Simulation summary

We ran DFT (r2SCAN) on Ti3C2N in Immm and found that its D_calc is 5.08 g/cm^3, its energy relative to competing phases is -5 meV per atom, its cohesive energy (E_coh) is 7.02 eV/atom and its density of states at the Fermi level is 0.25 per eV per atom.